DFT results

Formula & Symmetry & Method & Energy of mixing ΔE$_{mix}$ (reference states: Sr$_2$MgGa$_2$As$_4$ and Ba$_2$MgGa$_2$As$_4$, both in space group C2/m) [meV per atom] \\
\hline
BaSrMgGa2As4 & Cm & r2SCAN meta-GGA & 4.025 \\